## In₅AlN₆ in Cm, No. 8
MACE-MPA-0 (machine-learned potential) results
ΔH_f: -0.17 eV atom⁻¹

## WReS₄, two-dimensional crystal
PET-OMat-S (machine-learned potential) results
ΔH_f: -0.61 eV atom⁻¹

## ZrSnSSe3 in P3m1, +2.4% biaxial strain in the (0001) plane
r2SCAN+D3(BJ) results
CBM effective mass: 0.46 m_e

## Na₂Li₂OS in R3̄m, No. 166
GGA-PBEsol results
ΔH_f: -1.14 eV atom⁻¹